Computed values

r2SCAN gives monoclinic Mg$_{3}$Cs$_{2}$H$_{8}$ in C2/m, no. 12 a CBM effective mass of 0.53 m₀.

r2SCAN gives monoclinic Au$_{5}$Cr in C2/m, no. 12 a relative change in magnetic moment per unit volumetric strain, (dM/M)/(dV/V) of 0.27 and an inverse volume compressibility of 144 GPa.

r2SCAN predicts that rhombohedral CoCr₃Na₃S₈ in R3̄m, #166 has an E$_{f}$ of -1.0 eV atom⁻¹.

r2SCAN predicts that tetragonal In$_{5}$NiSr in P4/mmm, no. 123 has a ρλ figure of merit along the worst transport axis of 18.9 ×10⁻¹⁶ Ω m².